{"formula": "reaction Si2Cl6* → 2 SiCl3* on Si-terminated tetragonal MoSi2(112) precovered with 16.9 Si per nm²", "case": "1.24 nm² cell", "xc": "optB88-vdW//rev-vdW-DF2", "remark": "the same calculation in rev-vdW-DF2 missed its lab check on clean surfaces' barriers; the layer has a lower arrangement that the search missed; the surface itself rearranges; counts from the reactant's rearranged layer; a lower path, on which other bonds change too, may exist; DFT didn't follow the whole path", "TS energy vs. gas-phase reactant [eV]": -0.03}
{"formula": "reaction Cu(hfac)(vtms)* → Cu(CF3C(O)CC(CF3)O)(vtms)* + H* on Al-terminated θ-CuAl2(001) precovered with 21.9 Cu per nm²", "case": "1.83 nm² cell, hfac: hexafluoroacetylacetonate, vtms: vinyltrimethylsilane, SiC5H12", "xc": "RPBE//rev-vdW-DF2", "remark": "the surface itself rearranges; counts from the reactant's rearranged layer; the top may be too high, as its layer is in a higher form than the reactant's; the layer is metastable", "TS energy vs. gas-phase reactant [eV]": 1.99}